DFT results

| Formula | Space group | System | Functional | Remark | Quadrupolar coupling constant CQ for nitrogen-14 [MHz] | Voronoi spin population of the atom [electrons] |
|---|---|---|---|---|---|---|
| wurtzite aluminum nitride | P63mc | substitutional iron impurity at the aluminum site (Fe(Al)), charge +1, spin 2, about C3v symmetry, nucleus: N with 1 Fe at 1.89 Å and 3 Al at 1.95 Å, 1.89 Å from the atom with the most spin | r2SCAN on HSE06 geometries | - | 3.35 | -0.065 |
| wurtzite GaN | P63mc | Ca on Ga's site next to F on N's site, charge 0, spin 1/2, about C1 symmetry, nucleus: N with 4 Ga at 1.93 to 1.96 Å, 1.96 Å from the atom with the most spin, the higher in isotropic coupling's size of 2 such | r2SCAN on HSE06 geometries | this charge is never the stable one | 0.13 | 0.096 |
| β-silicon nitride | - | substitutional magnesium impurity at the silicon site complexed with a substitutional boron impurity at the silicon site (Mg(Si)–B(Si)), charge 0, spin 1/2, about C1 symmetry, nucleus: N with 2 Si at 1.63 to 1.66 Å and 1 Mg at 1.95 Å, 2.63 Å from the atom with the most spin | r2SCAN on HSE06 geometries | - | 1.26 | 0.055 |
| BN (boron nitride) | F-43m | substitutional magnesium impurity at the boron site (Mg(B)), charge 0, spin 1/2, about C3v symmetry, nucleus: N with 4 B at 1.56 Å, 4.85 Å from the atom with the most spin, mean of 3 alike | r2SCAN on HSE06 geometries | - | 0.07 | 0.013 |
| alpha-Al2O3 | R-3c | Cl on O's site next to N on O's site, charge +1, spin 1/2, about C1 symmetry, nucleus: N with 4 Al at 1.91 to 2.02 Å, part of the defect and with the most spin | r2SCAN on HSE06 geometries | - | 5.67 | 0.802 |
| hafnon (hafnium silicate) | - | substitutional nitrogen impurity at the oxygen site complexed with a substitutional fluorine impurity at the oxygen site (N(O)–F(O)), charge +1, spin 1/2, about Cs symmetry, nucleus: N with 1 Si at 1.74 Å and 2 Hf at 2.19 to 2.28 Å, part of the defect and with the most spin | r2SCAN on HSE06 geometries | - | 5.60 | 0.852 |
| m-hafnium oxide | - | substitutional yttrium impurity at the hafnium site complexed with a substitutional nitrogen impurity at the oxygen site (Y(Hf)–N(O)), charge +3, spin 1/2, on the O site with 3 Hf at a mean 2.08 Å, about C1 symmetry, nucleus: N with 2 O at 1.34 to 1.36 Å, 2 Hf at 2.47 to 2.58 Å and 1 Y at 2.95 Å, part of the defect and with the most spin | r2SCAN on HSE06 geometries | - | 4.95 | 0.647 |
| sinoite (disilicon dinitride oxide) | - | oxygen-on-nitrogen antisite defect complexed with a substitutional aluminum impurity at the silicon site (O(N)–Al(Si)), charge +1, spin 1/2, about C1 symmetry, nucleus: N with 2 Si at 1.70 to 1.71 Å and 1 Al at 1.78 Å, 2.87 Å from the atom with the most spin | r2SCAN on HSE06 geometries | - | -1.14 | 0.076 |